At the AM05 level, rhombohedral Ba3GeO9Si2 (R-3m, No. 166) (remark: doubtful: it includes the strain energy of another functional's geometry) shows an excess enthalpy over a mechanical mixture of R-3m BaSiO3 and R-3m BaGeO3 of 34.14 meV/atom.